First-principles data

1. Ni2GaSi (space group P4/mmm): GGA-PBEsol softest optical mode frequency at q = 0 (negative if unstable) 125.1 cm-1